MoO₂Br₂ adsorbed on Mo(110) already carrying 3.6 C₂H₅ adsorbates per square nanometre, surface cell area 1.12 nm² by rev-vdW-DF2 (remark: the layer rearranges into a higher form than its reference, and a lower one may exist) -> longest Mo-O bond length within the adsorbate 2.20 Å